DFT results

formula, case, theory, remark, reactive adsorption energy from the gas (negative if exothermic) [eV]
"NbCl5 adsorbed on Ir(111), with a quarter layer of O in fcc hollows (2×2)", "coverage 0.98 per nm², reacted: split into NbCl4 (on Ir and O) and Cl (on Ir), 1 Nb-Cl bond opened", vdW-DF2, not checked against measurements; other products may be lower, -1.77
CF3 adsorbed on α-cristobalite SiO2(101) with 2.4 OSiMe3 and 2.4 OH per nm², "coverage 0.61 per nm², reacted: split into C2H3F2 (with CH3 from the surface, unbound) and F (on Si), 1 C-F bond opened", HSE06-D3//r²SCAN+rVV10, not checked against measurements; one of several forms of this termination; other products may be lower, -2.14
HI adsorbed on Ru(0001)-(2×2)-O with 0.25 ML O in hcp hollows, "coverage 0.99 per nm², reacted: split into I (on Ru) and H (on Ru), 1 I-H bond opened", vdW-DF2, not checked against measurements; other products may be lower, -1.46
CO2 adsorbed on amorphous Si3N4 with 4.3 NH2 and 4.3 NH per nm², "coverage 0.86 per nm², reacted: CH2NO2 (with NH2 from the surface, on Si)", HSE06-D3//r²SCAN+rVV10, "not checked against measurements; one small patch, and a learned potential made the glass; the surface is metastable, as it has a lower form; other products may be lower", -0.80
acetylacetone (enol) adsorbed on bare monoclinic HfO2(001), "coverage 0.95 per nm², reacted: split into C5H7O2 (on Hf) and H (on O), 1 O-H bond opened", RPBE-D3//r²SCAN+rVV10, "the surface is metastable, as it has a lower form; other products may be lower", -3.10
"tBuCOOH adsorbed on Si0.5Ge0.5(100)-(2×1), with one H on each dimer atom", "coverage 0.82 per nm², reacted: C5H11O2 (with H from the surface, on Si)", HSE06-D3//r²SCAN+rVV10, not checked against measurements; one random arrangement of the alloy; other products may be lower, -1.29
"SiH4 adsorbed on GaN(0001), with three F for every four top Ga atoms", "coverage 0.95 per nm², reacted: split into SiH3 (on F) and H (on Ga), 1 Si-H bond opened", RPBE-D3//r²SCAN+rVV10, not checked against measurements; the slab has an unscreened polarization field; other products may be lower, -1.17
"BuSH adsorbed on W(110), with half a layer of O in threefold hollows (2×1)", "coverage 0.88 per nm², reacted: split into C4H9S (on W) and H (on W), 1 S-H bond opened", r²SCAN+rVV10, not checked against measurements; other products may be lower, -2.71